DFT results

## SiC in F-43m, Al on C's site at the coherent twin boundary on (111), a rotation twin, charge -1
DFT (r2SCAN) results
remark: not checked against measurements
dopant segregation energy at the site closest to the fault plane, taken from the side of the polar fault with the lower dopant energy, negative values meaning segregation is favored: 0.095 eV
dopant segregation energy at the most favorable site near the fault, taken from the side of the polar fault with the lower dopant energy, negative values meaning segregation is favored: -0.013 eV

## freestanding 1T-ZrSe$_{2}$ monolayer with one Al adatom
r2SCAN+rVV10 results
remark: depends on the cell's size; not checked against measurements
binding energy of the free neutral atom to the sheet (positive if bound): 2.64 eV

## Rh on Ta's site in amorphous Ta75Si25, mean over sites
PBEsol on r2SCAN geometries results
remark: not checked against measurements; a learned potential made the glass
substitution energy relative to bulk Rh and bulk Ta: -1.00 eV

## ScIr$_{3}$B$_{4}$ in P6$_{3}$/m, r2SCAN-optimized geometry
r2SCAN + Boltzmann transport with a constant mean free path results
remark: this method missed its lab check
apparent Hall density at T = 295 K based on the magnitude of the average R$_{H}$: 0.265 ×10²² cm⁻³
Hall mobility at 295 K divided by the mean free path in nm: 4.39 cm²/Vs

## a-InGaZnO$_{4}$ model prepared by cooling at 3 K/ps, In atom (bonded to 5 O at 2.07 to 2.27 Å), defect-free, melt-quenched sample 1
r2SCAN with semicore states results
remark: such values missed their lab check, which had only other elements; a learned potential made the glass
C_Q (e²qQ/h) of ¹¹⁵In: 114 MHz

## an isolated pair of neutral Ti and La atoms, lowest electronic state found, relative to the separate atoms
scalar-relativistic MP2 results
remark: not checked against measurements; far from CCSD(T), as second order isn't enough
V(r = 1.5 Å): 17.28 eV
V(r = 1.6 Å): 9.707 eV

## gas-phase reaction AlF2Cl → AlF2 + Cl
a collision-limit estimate on ωB97M(2)//PBE0-D3(BJ) results
remark: not checked against measurements
log10 k$_{∞}$ (s⁻¹), upper bound, 200 °C: -36.0
log10 k$_{∞}$ (s⁻¹), upper bound, 300 °C: -26.8
log10 k$_{∞}$ (s⁻¹), upper bound, 400 °C: -20.3

## clean silicon (001) 2×1 surface with one tin atom just beneath the site, reaction SiH3CH3(g) → SiH2CH3* + H* (dissociative adsorption) at the two atoms of one dimer (bare Si and bare Si), periodic surface cell, 2.36 nm²
r2SCAN+rVV10 results
remark: this method missed its lab check on barriers
activation barrier relative to the adsorbed state: 0.28 eV
E$_{TS}$ relative to separated reactants: -0.32 eV
ΔE‡_rev: 2.02 eV
effective energy barrier (largest climb from any state to any later state on the path): 0.28 eV

## clean RuAl(110) slab, surface Al atom (bonded to 6 Ru and 4 Al, and to Cl and Nb of the adsorbate; level with the adsorbate-free surface's top heavy atom) beside reacted NbCl5 (split into Cl3Nb (on Al and Ru) and 2 × Cl (on Al and Ru)), adsorbate coverage of 1.00 per nm²
r2SCAN on r2SCAN+rVV10 geometries results
remark: other products may be lower
Bader effective charge of aluminum in the ground state: 1.96 e
Bader charge on core-ionised Al, counting the hole's positive charge: 0.61 e

## C$_{96}$H$_{54}$ model of a-C:H at 36 at% H, one HF molecule, lowest-energy site in one cell, centered 2.1 Å from the nearest atom of the pristine glass, shortest contact H–C 1.95 Å
PBE0-D3(BJ) on r2SCAN+rVV10 geometries results
remark: not checked against measurements; the glass is a bond-switching model
incorporation energy E$_{inc}$ (free-gas reference, negative means bound): -0.35 eV

## MoI$_{3}$* on Mo(111)
r2SCAN+rVV10//rev-vdW-DF2 results
remark: the same calculation in rev-vdW-DF2 missed its lab check
energy of adsorption (negative = exothermic): -8.81 eV
formation energy relative to Mo(s), HI(g) and H$_{2}$(g): -8.39 eV

## free pair of neutral argon and thallium atoms, lowest-energy state found, separate α and β spatial orbitals
scalar-relativistic r2SCAN results
⟨S²⟩ at 2.2 Å: 0.75
⟨S²⟩ at 2.4 Å: 0.75
⟨S²⟩ at 2.6 Å: 0.75
⟨S²⟩ at 2.8 Å: 0.75
⟨S²⟩ at 3 Å: 0.75
⟨S²⟩ at 3.25 Å: 0.75

## SiHN(C(CH$_{3}$)(NCH$_{3}$))(CH$_{3}$)(ads) on Co(0001)
rev-vdW-DF2 results
minimum adsorbate–surface N–Co distance: 2.00 Å
minimum adsorbate–surface Si–Co distance: 2.20 Å
max. C-N bond length (adsorbate): 1.48 Å
length of the C–C bond in the adsorbed state: 1.50 Å
N–Si bond distance in the adsorbate: 1.93 Å
Si–H bond distance in the adsorbate: 1.51 Å

## the reaction CH3CHCH2* → CH2CHCH2* + H* on Si-terminated MnP-type RhSi(011) (axes b < a < c)
harmonic transition-state theory on r2SCAN+rVV10//rev-vdW-DF2 results
remark: the same calculation in rev-vdW-DF2 missed its lab check on barriers
base-10 logarithm of the forward reaction rate constant in s⁻¹ at 200 °C: 8.2
base-10 logarithm of the forward reaction rate constant in s⁻¹ at 300 °C: 9.1
base-10 logarithm of the forward reaction rate constant in s⁻¹ at 400 °C: 9.8
log10(k$_{rev}$/s⁻¹) at 300 °C, per site at unit coverages: 7.5
log₁₀ of the surface reaction probability per collision from the gas phase at 300 °C: -0.1

## breakdown of TiH(NH)F already adsorbed on N/Ti-terminated TiN(100) into TiHF* and NH*
optB88-vdW//rev-vdW-DF2 results
remark: the same calculation in rev-vdW-DF2 missed its lab check; the saddle has no imaginary mode on a rigid slab
barrier height from the adsorbed reactant to the transition state: 2.56 eV

## amorphous 1:2:1 indium-gallium-zinc oxide, O atom (neighbours Ga at 1.85 Å (which has 5 O), Zn at 1.91 Å (4 O), In at 2.13 Å (7 O)), pristine, quenched model 2, 1 eV broadening, energies calibrated against the measured ZnO peak
r2SCAN with a full core hole results
remark: not checked against measurements; a learned potential made the glass
maximum cross-section σ$_{max}$ of the 1st of 4 O K-edge absorption peaks: 1.22 Mb
cross section at the 2nd of 4 maxima in the O K-edge NEXAFS: 0.80 Mb
O K-edge absorption cross section at the 3rd of 4 peaks: 0.60 Mb
cross section at the 4th of 4 maxima in the O K-edge XANES: 0.47 Mb